{"compound": "monoclinic La₃Nb₈O₂₄", "space_group": "C2/m", "method": "r2SCAN", "formation enthalpy [eV atom⁻¹]": -3.15}
{"compound": "Fe6Co", "space_group": "R-3m", "method": "r2SCAN", "formation enthalpy [eV atom⁻¹]": -0.07}
{"compound": "orthorhombic BaIn₂Te₄", "space_group": "Cccm", "method": "r2SCAN+rVV10", "formation enthalpy [eV atom⁻¹]": -0.96}
{"compound": "V3W3Si2", "space_group": "R32", "method": "r2SCAN+rVV10", "formation enthalpy [eV atom⁻¹]": -0.41}
{"compound": "tetragonal MnFe₂Al₃", "space_group": "P4/mmm", "system": "non-spin-polarized", "method": "r2SCAN", "formation enthalpy [eV atom⁻¹]": 0.01}
{"compound": "tetragonal Cr₅BeB₄", "space_group": "P4/m", "method": "r2SCAN", "formation enthalpy [eV atom⁻¹]": -0.36}
{"compound": "monoclinic Ge(TeO₃)₂", "space_group": "P2₁/c", "method": "r2SCAN", "formation enthalpy [eV atom⁻¹]": -1.32}
{"compound": "orthorhombic antimony selenide iodide", "space_group": "Pnma", "method": "r2SCAN+rVV10", "formation enthalpy [eV atom⁻¹]": -0.37, "observed": "formation enthalpy -22.3 kcal/mol (vapour pressure measurement)"}
{"compound": "orthorhombic Rh₆Ga₅", "space_group": "Immm", "method": "r2SCAN", "formation enthalpy [eV atom⁻¹]": -0.65}
{"compound": "CsErZnTe3", "space_group": "Cmcm", "method": "HSE06+D3", "formation enthalpy [eV atom⁻¹]": -1.27}
{"compound": "orthorhombic HfIrGe", "space_group": "Pnma", "system": "non-spin-polarized", "method": "r2SCAN", "formation enthalpy [eV atom⁻¹]": -0.90}
{"compound": "orthorhombic Mg₂ZnSeS₂", "space_group": "Cmc2₁", "method": "r2SCAN", "formation enthalpy [eV atom⁻¹]": -1.37}
{"compound": "rhombohedral MgHgO₂", "space_group": "R3̄m", "method": "r2SCAN", "formation enthalpy [eV atom⁻¹]": -1.69}
{"compound": "natroxalate (sodium ethanedioate)", "method": "r2SCAN", "formation enthalpy [eV atom⁻¹]": -1.65, "observed": "formation enthalpy -1318 kJ/mol (298 K)"}
{"compound": "monoclinic NaCu₃F₇", "space_group": "C2/c", "method": "r2SCAN+U", "formation enthalpy [eV atom⁻¹]": -2.09}
{"compound": "rhombohedral Ca₃Pd₇B₂", "space_group": "R3̄m", "method": "r2SCAN", "formation enthalpy [eV atom⁻¹]": -0.66}
{"compound": "orthorhombic Sr₃SnS₄", "space_group": "Pmmm", "method": "r2SCAN", "formation enthalpy [eV atom⁻¹]": -1.93}
{"compound": "tetragonal La₄Au₂O", "space_group": "I4/mmm", "method": "r2SCAN", "formation enthalpy [eV atom⁻¹]": -1.37}
{"compound": "orthorhombic SrPbTi₂O₆", "space_group": "Amm2", "method": "r2SCAN", "formation enthalpy [eV atom⁻¹]": -3.00}
{"compound": "monoclinic CuCdAlS₃", "space_group": "Cm", "method": "r2SCAN", "formation enthalpy [eV atom⁻¹]": -0.89}
{"compound": "Li5IrZn2", "space_group": "Pbam", "method": "r2SCAN", "formation enthalpy [eV atom⁻¹]": -0.18}
{"compound": "AlV2O4", "space_group": "Fd-3m", "method": "r2SCAN", "formation enthalpy [eV atom⁻¹]": -2.83}
{"compound": "hexagonal Ta₂Mn₃Si", "space_group": "P6₃/mmc", "method": "r2SCAN", "formation enthalpy [eV atom⁻¹]": -0.34}
{"compound": "orthorhombic TaFeP", "space_group": "Pnma", "method": "r2SCAN", "formation enthalpy [eV atom⁻¹]": -0.73}